Calculated properties

## Lu2AlNbO7 [Cm, #8], (001) biaxial strain, ε = -0.8%
r2SCAN results
energy relative to the unstrained structure: 1.465 meV per atom
average of the two in-plane principal stresses (tension taken as positive): -1.725 GPa

## MgZrNi2Sb2 [R3m, #160]
SevenNet-0 (machine-learned potential) results
volume per atom: 19.2 Å3/atom

## Mo2NiPt [Pmm2], at 2 GPa
PBEsol results
volume per atom: 13.8 Å3/atom

## Fe4MnRuPt4Ni2 [P4mm]
r2SCAN results
total magnetic moment per atom: 1.76 Bohr magnetons per atom